Computed values

## ZnTeO3 in Pnma
r²SCAN shifted to the HSE06 gap results
refractive index along the a axis at 589 nm: 2.02
nb(589 nm): 2.11
nc(589 nm): 2.03

## V2O5 in P-1
r²SCAN shifted to the HSE06 gap results
real part of the refractive index at 589 nm with the electric field 29° off the a axis: 2.08
n(589 nm) at 20° from c: 2.34
index of refraction at 41° to the b-axis for a wavelength of 589 nm: 2.58

## C8H8Ag2N4O5S in P-1
r²SCAN+rVV10 shifted to the HSE06 gap results
real part of the refractive index at 589 nm with the electric field 19° off the a axis: 1.69
index of refraction at 26° to the b-axis for a wavelength of 589 nm: 1.99
n(589 nm) at 44° from c: 2.33

## C6H6CaCl2N2O in Pc
r²SCAN+rVV10 shifted to the HSE06 gap results
real part of the refractive index at 589 nm with the electric field 24° off the a axis: 1.54
nb(589 nm): 1.79
n(589 nm) at 16° from c: 1.81

## RbTaSi3O9 in P-6c2
r²SCAN shifted to the HSE06 gap results
no(589 nm): 1.66
nc(589 nm): 1.69

## CuSH in P21
r²SCAN+rVV10 shifted to the HSE06 gap results
nb(589 nm): 2.33
refractive index at 589 nm for light polarized nearly perpendicular to the ab plane: 2.38
real part of the refractive index at 589 nm with the electric field 6° off the a axis: 2.65

## Ag2NiInF7 weberite
r²SCAN+U shifted to the HSE06 gap results
refractive index along the a axis at 589 nm: 1.61
nb(589 nm): 1.60
nc(589 nm): 1.60

## C20H20Cl2CoN4O10 in P-1
r²SCAN+rVV10 shifted to the HSE06 gap results
real part of the refractive index at 589 nm with the electric field 26° off the a axis: 1.51
index of refraction at 38° to the b-axis for a wavelength of 589 nm: 1.82
n(589 nm) at 39° from c: 1.86

## Ba3Sn2P4 in C2/c
r²SCAN+rVV10 shifted to the HSE06 gap results
n(589 nm) at 7° from c: 3.22
nb(589 nm): 2.91
n (λ = 589 nm, E nearly ⊥ bc): 3.47

## Rb3Cu2MgCl9 in P-3m1
r²SCAN shifted to the HSE06 gap results
no(589 nm): 0.69
nc(589 nm): 1.16

## LiAl2SbO6 in R3
r²SCAN shifted to the HSE06 gap results
no(589 nm): 1.83
nc(589 nm): 1.80

## C10H9ClN4OS in P-1
r²SCAN+rVV10 shifted to the HSE06 gap results
refractive index n for 589 nm light polarised nearly perpendicular to (010): 1.78
n(589 nm) at 24° from c: 1.85
real part of the refractive index at 589 nm with the electric field 28° off the a axis: 2.16